Calculated properties

Al on Zr's site next to N on O's site in monoclinic ZrO2 [P21/c] (charge +2, at a 3-fold site of O, C1 symmetry, atom: the defect's N, with 2 O, 1 Al and 1 Zr as neighbours) was studied in r²SCAN, where its on-site force constant along the stiffest axis (all other atoms fixed) equals 33.7 eV/Å², its intermediate principal value of the onsite force-constant tensor Φ_ii (all other atoms clamped) equals 18.8 eV/Å² and its minimum principal value of the onsite force-constant tensor Φ_ii (all other atoms clamped) equals 15.2 eV/Å². Within r²SCAN, the S(O)–Ti(Hf) pair in baddeleyite-type HfO2 (charge +4, at a 3-fold site of O, C1 symmetry, atom: the defect's S, with 2 O, 1 Ti and 2 Hf as neighbours) is found to have an on-site force constant along the stiffest axis (all other atoms fixed) of 39.0 eV/Å², an intermediate principal value of the onsite force-constant tensor Φ_ii (all other atoms clamped) of 31.0 eV/Å² and a minimum principal value of the onsite force-constant tensor Φ_ii (all other atoms clamped) of 18.6 eV/Å².